Simulation summary

- (001) facet of monoclinic-phase HfO<sub>2</sub>, fluorinated to 7.6 bridging F per nm², C atom (bonded to 3 H and Si; one of 3 alike) of intact adsorbed SiMe3(NMe2), coverage 0.95 per nm²: r2SCAN ΔSCF on r2SCAN+rVV10 geometries (remark: its lab check passed, but had no case like this; one of several forms of this termination; the surface is metastable, as it has a lower form) C 1s BE (vs. E<sub>vac</sub> of the adsorbate-free surface, one-point calibration to experiment) 289.64 eV